Within HSE06 hybrid DFT, N_O in amorphous In-Ga-Zn-O (In:Ga:Zn = 2:1:3) (at an O site originally bonded to Ga at 1.86 Å, Zn at 1.95 Å, Ga at 1.95 Å) (remark: a learned potential made the glass; not checked against measurements, and a related check on crystals missed; one site in one model) is found to have a transition level above valence band (+1/-1) of 1.50 eV.

Within r2SCAN meta-GGA, an Ru atom inserted into amorphous SiOCN containing 11% H (mean over cells' lowest sites) (remark: not checked against measurements; the glass is a bond-switching model) is found to have a transition level above valence band (+2/+1) of 0.25 eV, a transition level above valence band (+1/0) of 1.20 eV and a transition level above valence band (0/-1) of 2.79 eV.

one extra Ru atom in porous carbon-doped silicon oxide (SiCOH) with two methyl groups for each three Si (mean over cells' lowest sites) was studied in HSE06 on r2SCAN geometries (remark: not checked against measurements; the glass is a bond-switching model), where its transition level above valence band (+2/+1) equals 1.60 eV, its transition level above valence band (+1/0) equals 3.48 eV and its transition level above valence band (0/-1) equals 5.49 eV.

substitutional Si on the Se site in freestanding 1T-PtSe2 monolayer was studied in HSE06 hybrid DFT (remark: such values missed their lab check), where its transition level above valence band (+1/0) equals -0.03 eV, its transition level below conduction band (+1/0) equals 2.01 eV, its transition level relative to the vacuum level (+1/0) equals -6.16 eV, its transition level above valence band (0/-1) equals 1.68 eV, its transition level below conduction band (0/-1) equals 0.30 eV and its transition level relative to the vacuum level (0/-1) equals -4.45 eV.

O_i in a-Ga-Zn-O (Ga:Zn = 1:2) (at a site where it rests at charge 0 as a peroxide ion, with O bonded to Zn at 1.97 Å, Zn at 2.04 Å, Zn at 2.20 Å, and O bonded to Zn at 2.01 Å, Ga at 2.20 Å, Zn at 2.50 Å) was studied in r2SCAN meta-GGA (remark: a learned potential made the glass; not checked against measurements, and a related check on crystals missed; one site in one model; includes a lasting rearrangement of the glass), where its transition level above valence band (0/-2) equals 0.81 eV.

Re incorporated on the Si sublattice (ReSi) in beta-silicon nitride (net spin 1 μB at charge 0 and 0 μB at charge -1) was studied in HSE06 hybrid DFT, where its transition level above valence band (0/-1) equals 3.46 eV and its transition level below conduction band (0/-1) equals 2.30 eV.

C incorporated on the O sublattice neighboring Mg incorporated on the Ga sublattice (CO–MgGa) in beta-gallium oxide (C2/m, #12) (in its lowest form at each charge) was studied in HSE06 hybrid DFT (remark: the pair may not be bound; its two charges lie on unlike sites or axes; not checked against measurements), where its transition level above valence band (-1/-2) equals 3.81 eV, its pressure coefficient of the transition level's height above the valence band (-1/-2) equals 29 meV/GPa and its pressure coefficient of the transition level's depth below the conduction band (-1/-2) equals 18 meV/GPa.

Ta incorporated on the Si sublattice (TaSi) in 3C-silicon carbide was studied in DD-RSH-CAM + a hydrogenic model with r2SCAN's band mass (remark: spin-orbit coupling matters here, and is left out; less sure for a partly filled d or f shell), where its transition level above valence band (+1/0) equals 2.40 eV and its transition level below conduction band (+1/0) equals 0.04 eV.

a complex of substitutional O_B and a neighboring H adatom in an isolated h-BN monolayer was studied in rev-vdW-DF2 (remark: the same atoms are lower as another defect; such values missed their lab check), where its transition level above valence band (+1/0) equals -0.55 eV, its transition level relative to the vacuum level (+1/0) equals -6.52 eV, its transition level above valence band (0/-1) equals 3.28 eV and its transition level relative to the vacuum level (0/-1) equals -2.69 eV.

Within HSE06 hybrid DFT, Y incorporated on the Hf sublattice (YHf) in monoclinic hafnium oxide (net spin 1 μB at charge 0 and 0 μB at charge -1) (remark: the same atoms are lower as another defect; the host itself traps this carrier about as well) is found to have a transition level above valence band (0/-1) of 0.49 eV and a transition level below conduction band (0/-1) of 5.23 eV.

Within DD-RSH-CAM, Mn incorporated on the Ti sublattice (MnTi) in anatase (titanium dioxide) (remark: less sure for a partly filled d or f shell; a charge may not be stable; this method missed its lab check) is found to have a transition level above valence band (+3/+2) of 1.13 eV, a transition level below conduction band (+3/+2) of 3.53 eV, a transition level above valence band (+2/+1) of 1.15 eV and a transition level below conduction band (+2/+1) of 3.51 eV.

Within HSE06 hybrid DFT, a vacancy of Se beside a vacancy of Se across the layer in free-standing monolayer 2H-WSe2 (remark: such values missed their lab check) is found to have a transition level above valence band (0/-1) of 1.64 eV, a transition level below conduction band (0/-1) of 0.44 eV, a transition level relative to the vacuum level (0/-1) of -3.84 eV, a transition level above valence band (-1/-2) of 2.48 eV, a transition level below conduction band (-1/-2) of -0.41 eV and a transition level relative to the vacuum level (-1/-2) of -2.99 eV.

Os on Ga's site in InGaZnO4 (P2/m) (with its cations ordered, net spin 2 μB at charge +1 and 3 μB at charge 0) was studied in HSE06 hybrid DFT, where its transition level above valence band (+1/0) equals 2.80 eV and its transition level below conduction band (+1/0) equals 0.22 eV.

Within HSE06 hybrid DFT, Na incorporated on the Ta sublattice (NaTa) in ferroelectric lithium tantalate (remark: the host's gap is unsure) is found to have a transition level above valence band (+4/+3) of 1.38 eV, a transition level below conduction band (+4/+3) of 4.11 eV, a transition level above valence band (-1/-2) of 1.76 eV, a transition level below conduction band (-1/-2) of 3.72 eV, a transition level above valence band (-2/-4) of 1.89 eV and a transition level below conduction band (-2/-4) of 3.60 eV.

an adatom of Y on free-standing monolayer 2H-MoSe2 was studied in HSE06 hybrid DFT (remark: such values missed their lab check), where its transition level above valence band (+2/+1) equals 0.38 eV, its transition level below conduction band (+2/+1) equals 1.60 eV and its transition level relative to the vacuum level (+2/+1) equals -5.35 eV.

an extra Sn atom in amorphous AlN (mean over cells' lowest sites) was studied in PBEsol on r2SCAN geometries (remark: not checked against measurements; a learned potential made the glass), where its transition level above valence band (+2/+1) equals 0.91 eV and its transition level above valence band (+1/0) equals 1.15 eV.

nickel interstitial in hydrogenated SiCN glass, 39 at.% hydrogen (mean over cells' lowest sites) was studied in DD-PBE0 on r2SCAN geometries (remark: not checked against measurements; the glass is a bond-switching model), where its transition level above valence band (+1/0) equals 2.85 eV.

Within r2SCAN meta-GGA, a B-site vacancy (VB) in zinc-blende boron arsenide (in its lowest form at each charge) (remark: the spin is unsure; not checked against measurements) is found to have a transition level above valence band (0/-1) of 0.46 eV, a pressure coefficient of the transition level's height above the valence band (0/-1) of -7 meV/GPa and a pressure coefficient of the transition level's depth below the conduction band (0/-1) of 0 meV/GPa.

Tc incorporated on the Si sublattice (TcSi) in α-quartz silica (in its lowest form at each charge) was studied in r2SCAN meta-GGA (remark: the spin is unsure; not checked against measurements), where its transition level above valence band (0/-1) equals 4.22 eV, its pressure coefficient of the transition level's height above the valence band (0/-1) equals 117 meV/GPa and its pressure coefficient of the transition level's depth below the conduction band (0/-1) equals -24 meV/GPa.

Within HSE06 hybrid DFT, an adsorbed Ti atom on an isolated MoS2 monolayer (2H polytype) with both in-plane lattice constants expanded by 4% (remark: a charge is only barely stable; such values missed their lab check) is found to have a transition level above valence band (+2/+1) of 0.07 eV, a transition level below conduction band (+2/+1) of 1.22 eV and a transition level relative to the vacuum level (+2/+1) of -6.09 eV.

As incorporated on the Si sublattice (AsSi) in sinoite (disilicon dinitride oxide) was studied in G0W0@r2SCAN + r2SCAN relaxation energies (remark: a charge may not be stable; an unsure finite-size correction; the carriers may be the host's own; the host's gap may be too narrow; not converged with the cell's size; not checked against measurements), where its transition level above valence band (-3/-4) equals 7.30 eV.

Within HSE06 hybrid DFT, Au incorporated on the Ga sublattice (AuGa) in gallium nitride (GaN) (net spin 2 μB at charge 0 and 1 μB at charge -1) is found to have a transition level above valence band (0/-1) of 1.53 eV and a transition level below conduction band (0/-1) of 1.69 eV.

Interstitial Ru in ZnTe (F-43m) was studied in G0W0@r2SCAN + r2SCAN+rVV10 relaxation energies (remark: a lower state may be missing; spin-orbit coupling matters here, and is left out; less sure for a partly filled d or f shell; not converged with the cell's size; not checked against measurements), where its transition level above valence band (+2/+1) equals 0.61 eV.

substitutional Al on the Sn site in freestanding 1T-SnSe2 monolayer was studied in dielectric-dependent range-separated hybrid r2SCAN (remark: one charge is never the lowest in HSE06 (negative U); such values missed their lab check), where its transition level above valence band (+1/0) equals 1.30 eV, its transition level below conduction band (+1/0) equals 1.07 eV, its transition level relative to the vacuum level (+1/0) equals -5.75 eV, its transition level above valence band (0/-1) equals 0.79 eV, its transition level below conduction band (0/-1) equals 1.58 eV and its transition level relative to the vacuum level (0/-1) equals -6.26 eV.

Within HISS, a Ge-site vacancy neighboring a F interstitial (V_Ge–F_i) in zinc-blende Si0.5Ge0.5 (an ordered alloy, net spin 0 μB at charge +1 and 1 μB at charge 0) (remark: the same atoms are lower as another defect; one charge is never the lowest (negative U); this method missed its lab check) is found to have a transition level above valence band (+1/0) of 0.25 eV and a transition level below conduction band (+1/0) of 1.11 eV.

Ga incorporated on the Zr sublattice (GaZr) in monoclinic zirconia (P21/c, #14) was studied in HSE06 hybrid DFT (remark: the host's gap may be too narrow; not checked against measurements), where its transition level above valence band (+1/-1) equals 1.23 eV and its transition level below conduction band (+1/-1) equals 4.04 eV.

Within r2SCAN meta-GGA, a C interstitial (C_i) in aluminum nitride (AlN) (net spin 1 μB at charge +1 and 2 μB at charge 0) (remark: the spin is unsure; this method missed its lab check) is found to have a transition level above valence band (+1/0) of 2.22 eV and a transition level below conduction band (+1/0) of 2.68 eV.

Within r2SCAN+rVV10, substitutional Ni on the Pt site in freestanding 1T-PtS2 monolayer (remark: such values missed their lab check) is found to have a transition level above valence band (-1/-2) of 2.80 eV, a transition level below conduction band (-1/-2) of -0.74 eV and a transition level relative to the vacuum level (-1/-2) of -3.88 eV.

Within DD-r2SCAN, Mn incorporated on the Hf sublattice (MnHf) in ordered Hf0.5Zr0.5O2 (Pc, #7) (net spin 4 μB at charge -1 and 5 μB at charge -2) is found to have a transition level above valence band (-1/-2) of 2.98 eV and a transition level below conduction band (-1/-2) of 3.36 eV.

Within r2SCAN+rVV10 with HSE06 band edges + a hydrogenic model with r2SCAN's band mass, Na incorporated on the Ge sublattice (NaGe) in alpha-germanium selenide (remark: this method missed its lab check) is found to have a transition level above valence band (0/-1) of 0.04 eV and a transition level below conduction band (0/-1) of 1.31 eV.

Within PBEsol on r2SCAN geometries, an extra Sr atom in hydrogenated amorphous silicon carbonitride (SiCN:H) with 39% H (mean over cells' lowest sites) (remark: not checked against measurements; the glass is a bond-switching model; a charge between them is left out, as it didn't stay on the guest) is found to have a transition level above valence band (+2/0) of 1.38 eV.

A monovacancy neighboring an O interstitial (V_Si–O_i) in silicon (Si) (net spin 0 μB at charge 0 and 1 μB at charge -1) was studied in r2SCAN meta-GGA (remark: this method missed its lab check), where its transition level above valence band (0/-1) equals 0.62 eV and its transition level below conduction band (0/-1) equals 0.15 eV.